Calculated properties

With r2SCAN+rVV10, we obtain for the reaction [C2H5S]* + Ru(tmm)(CO)3 → [C2H5S]Ru(tmm)(CO)2* + CO (Ru(tmm)(CO)3 = tricarbonyl(trimethylenemethane)ruthenium) at a full inhibitor layer of ethanethiol (bound by EtSH → C2H5S* + ½ H2; 5.0 per nm²) on bare (100) face of TiN (A = 1.78 nm² per cell) (remark: not checked against measurements; an unconfirmed saddle; its electronic state is in doubt; other bonds change too) an activation barrier (from the adsorbed state) of 2.12 eV. Calculations on cyclo[C(CH2CH3)CH2CH2CH2CH] adsorbed on the mixed Ru/Si-terminated (110) surface of CsCl-type RuSi with optB88-vdW//rev-vdW-DF2 (remark: the same calculation in rev-vdW-DF2 missed its lab check) yield an adsorption energy (negative if bound) of -0.91 eV and a formation energy (against CH4(g) and H2(g)) of 4.96 eV. Calculations on a C atom (bonded to 3 H and O) of intact adsorbed MeOH on hydroxylated monoclinic HfO2(-111) surface (2.3 terminal OH/nm², 2.3 bridging OH/nm²) (at a coverage of 0.76/nm²) with r2SCAN ΔSCF on r2SCAN+rVV10 geometries (remark: not checked against measurements) yield a core-level C 1s binding-energy shift (relative to C bonded to 3 H and O in gaseous MeOH) of -0.93 eV, an initial-state part of the C 1s shift (relative to C bonded to 3 H and O in gaseous MeOH) of 0.54 eV and a final-state (screening) part of the C 1s shift (relative to C bonded to 3 H and O in gaseous MeOH) of -1.47 eV. Calculations on Y-substituted wurtzite AlN (50% cation-site substitution) (fully relaxed, single Al24Y24N48 SQS) with hybrid DFT (HSE06) (remark: this method missed its lab check) yield a calculated band gap (counting any defect levels) of 3.39 eV. With r2SCAN+rVV10 with HSE06 band edges, we obtain for substitutional Y on the Mo site in 2H-MoSe2 (P63/mmc) (remark: a charge may not be stable; this method missed its lab check) a lowest stable charge of -3 e. With transition-state theory on rev-vdW-DF2//r2SCAN+rVV10, we obtain for the reaction SiH3CH3(g) → SiH3* + CH3* (dissociative adsorption) at the two atoms of one dimer (bare Si and bare Si) on silicon (001)-2x1 passivated with chlorine except at the sites involved (in-plane supercell area of 2.36 nm²) (remark: r2SCAN+rVV10 missed its lab check on barriers; a higher saddle may lie on the way) a log10 of the rate constant of crossing the barrier in s⁻¹ (from the adsorbed state, 800 °C) of 6.2 and a log10 of the rate constant of crossing the barrier in s⁻¹ (from the adsorbed state, 1000 °C) of 7.1. Calculations on the gas-phase dissociation NbCl4(SMe) → NbCl4 + SMe with r2SCAN-D4//ωB97X-D3(BJ) (remark: not checked against measurements) yield a bond dissociation energy at 0 K of 2.21 eV. Calculations on one Mg atom on defect-free freestanding single-layer GaSe with r2SCAN+rVV10 (remark: this method missed its lab check) yield a binding energy (at its deepest site, against the free atom, positive if bound) of 0.50 eV, an energy relative to the free atom (at the transition state for passing through) of 1.44 eV, an energy relative to bulk Mg (at its deepest site) of 1.31 eV and an energy relative to bulk Mg (at the transition state for passing through) of 3.25 eV. With DFT (r2SCAN), we obtain for an In atom (bonded to 4 O; to 6 O without the defect; 2.49 Å from the defect) at an O vacancy (charge +2; the missing O was bonded to 4 In; nearest metals In at 2.4 Å, In at 2.4 Å, In at 2.5 Å, In at 2.7 Å and Zn at 3.0 Å) in amorphous In-Zn oxide (In:Zn = 1:2) (remark: not checked against measurements; a learned potential made the glass; the structure isn't a minimum in HSE06; without the cell's charged background, about 0.2 eV higher per unit of positive charge; with the core hole its sign may differ) an initial-state In 1s binding-energy shift (relative to its element's mean in the defect-free film) of 0.17 eV and an initial-state In 1s binding-energy shift (relative to the same atom without the defect) of 0.14 eV. With rev-vdW-DF2, we obtain for a 3-atom Al cluster on monolayer h-BN (unreacted with the surface) (remark: the same calculation in r2SCAN+rVV10 missed its lab check) an energy of the heaped or upright form less the flat-lying form of -0.05 eV. With ωB97X-D3(BJ), we obtain for the gas-phase insertion RhCl3 + SiH2 → Rh(SiH2Cl)Cl2 (remark: a ground state's spin is unsure) a Rh-Cl distance (reacting bond in the first reactant) of 2.16 Å, a Rh-Cl Mayer bond order (reacting bond in the first reactant) of 1.09 and a Hirshfeld charge on the Rh in the first reactant of 0.47 e. Calculations on gaseous NbOCl2 (name: dichlorooxoniobium) with ωB97X-D3(BJ) yield a harmonic wavenumber (mode 1 of 6 in ascending order) of 27 cm-1, a harmonic wavenumber (mode 2 of 6 in ascending order) of 101 cm-1, a harmonic wavenumber (mode 3 of 6 in ascending order) of 215 cm-1, a harmonic wavenumber (mode 4 of 6 in ascending order) of 388 cm-1, a harmonic wavenumber (mode 5 of 6 in ascending order) of 463 cm-1 and a harmonic wavenumber (mode 6 of 6 in ascending order) of 1074 cm-1.